oxygen interstitial in an amorphous HfO$_2$ capacitor stack with TiN(001) electrodes and 5.2 additional O atoms per nm², 4.3 Å from the electrode's outer plane at interface 1, in the amorphous HfO2, 8.6×10¹³ per cm² / LAK (remark: one site in one model) / change in the electrode's Bader electron count caused by the defect -0.71 / Bader partial charge of O -1.25 e
Cl substituting for O in a stack of monoclinic HfO$_2$(010) sandwiched between W(110) electrodes with 5.6 extra O atoms/nm², 2.1 Å from the electrode's outer plane at interface 1, at a site bonded to 2 Hf + 2 W, 9.4×10¹³ per cm² / PBEsol (remark: one site in one model; the defect moves or rebonds away from this site; includes another atom's leaving its site) / change in the electrode's Bader electron count caused by the defect 0.49 / Bader partial charge of Cl -0.71 e
V_O in a TaN(001)/m-HfO$_2$(001)/TaN(001) stack, 4.4 Å from the electrode's outer plane at interface 1, in the monoclinic HfO2, at a site bonded to 3 Hf, 7.5×10¹³ per cm² / HSE06 (remark: one site in one model) / change in the electrode's Bader electron count caused by the defect -0.01 / shortest distance across the vacancy, Hf-Hf 3.42 Å
O vacancy in an O-enriched stack of amorphous Al$_2$O$_3$ between W(110) electrodes, 6.2 extra O per nm², 3.6 Å from the electrode's outer plane at interface 2, in the amorphous Al2O3, at a site bonded to 3 Al, 8.8×10¹³ per cm² / LAK (remark: one site in one model; only metastable here; unstable Bader basins) / change in the electrode's Bader electron count caused by the defect 0.02
V_O in Mo(110)/a-Al$_2$O$_3$/Mo(110), 3.3 Å from the electrode's outer plane at interface 2, in the amorphous Al2O3, at a site bonded to 3 Al, 8.9×10¹³ per cm² / LAK (remark: one site in one model; unstable Bader basins) / change in the electrode's Bader electron count caused by the defect 0.99
substitutional La at the Si site in an amorphous SiO$_2$ stack between Mo(110) electrodes with 1.8 extra O/nm², 7.2 Å from the electrode's outer plane at interface 1, in the amorphous SiO2, at a site bonded to 4 O, 8.9×10¹³ per cm² / HSE06 (remark: one site in one model) / change in the electrode's Bader electron count caused by the defect 0.01 / shortest bond length of the La atom, to O 2.14 Å / Bader partial charge of La 2.27 e
N on O's site in a stack of amorphous Al$_2$O$_3$ between Pt(111) electrodes, 1.1 Å from the electrode's outer plane at interface 1, at a site bonded to 2 Al + 1 Pt, 9.9×10¹³ per cm² / HSE06 (remark: one site in one model; the defect moves or rebonds away from this site; run without spin) / change in the electrode's Bader electron count caused by the defect 0.01 / Bader partial charge of N -1.04 e
lanthanum incorporated in place of zirconium in an orthorhombic Hf$_{0.5}$Zr$_{0.5}$O$_2$ thin-film stack contacted on both sides by TiN(111), 2.5 Å from the electrode's outer plane at interface 1, at a site bonded to 6 O, 6.3×10¹³ per cm² / PBEsol (remark: one site in one model) / change in the electrode's Bader electron count caused by the defect 0.08 / Bader partial charge of La 1.81 e
interstitial H in a stack of monoclinic HfO2(010) between Mo(110) electrodes with 5.6 more O per nm², 4.1 Å from the electrode's outer plane at interface 1, in the monoclinic HfO2, 9.4×10¹³ per cm² / LAK (remark: one site in one model; the defect moves or rebonds away from this site) / change in the electrode's Bader electron count caused by the defect -0.40 / Bader partial charge of H -0.65 e
Cl in place of O in the a-HfO$_2$ stack between Ti$_3$AlC(001) electrodes, 1.9 Å from the electrode's outer plane at interface 1, at a site bonded to 1 Al + 2 Hf, 7.2×10¹³ per cm² / PBEsol (remark: one site in one model) / change in the electrode's Bader electron count caused by the defect 0.21 / Bader partial charge of Cl -0.88 e